[r2SCAN, of the electrons alone, at long wavelengths] Sr2YSbO6 (space group R-3): refractive index = 1.923, birefringence = 0.026
[r2SCAN, of the electrons alone, at long wavelengths] LaBiNb2O8 (space group P2): refractive index = 2.326, birefringence = 0.213
[r2SCAN, of the electrons alone, at long wavelengths] lithium metagermanate (Li2GeO3) (space group Pna2_1, No. 33): refractive index = 1.696, birefringence = 0.035; vs experiment: Li2GeO3 (orthorhombic, Cmc21): refractive index 1.73 (at 589 nm)
[r2SCAN, of the electrons alone, at long wavelengths] Ag3AsBr6 (space group C2/m, No. 12): refractive index = 2.571, birefringence = 0.232
[r2SCAN, of the electrons alone, at long wavelengths] ZrCs2SeCl4 (space group P4/mmm, No. 123): refractive index = 1.830, birefringence = 0.524
[r2SCAN, of the electrons alone, at long wavelengths] lutetium carbodiimide (Lu2(CN2)3) (space group R-3c, No. 167): refractive index = 1.901, birefringence = 0.552
[r2SCAN, of the electrons alone, at long wavelengths] rhombohedral perovskite lanthanum gallate: refractive index = 2.156, birefringence = 0.052
[r2SCAN, of the electrons alone] MgAs2O6 (space group P-31m, No. 162): refractive index = 1.857, birefringence = 0.204
[r2SCAN, of the electrons alone, at long wavelengths] Sc2Se3 (space group R-3m): refractive index = 2.719, birefringence = 0.622
[r2SCAN, of the electrons alone, at long wavelengths] ThC2N4 (space group I4/mmm, No. 139): refractive index = 2.156, birefringence = 0.724
[r2SCAN, of the electrons alone, at long wavelengths] silver tantalate (AgTaO3) (space group R-3c, No. 167): refractive index = 2.432, birefringence = 0.007
[PBEsol, of the electrons alone, at long wavelengths] wolframite-type scandium niobate (space group P2/c, No. 13): refractive index = 2.339, birefringence = 0.131